Computed values

HSE06 + spin-orbit coupling run on open-framework Si (Si24), electrons finished: Seebeck coefficient at 600 K (doping 1e+18 per cm³) = -589 μV/K, Seebeck coefficient at 600 K (doping 1e+19 per cm³) = -391 μV/K, Seebeck coefficient at 600 K (doping 1e+20 per cm³) = -197 μV/K, Seebeck coefficient at 600 K (doping 1e+21 per cm³) = -61 μV/K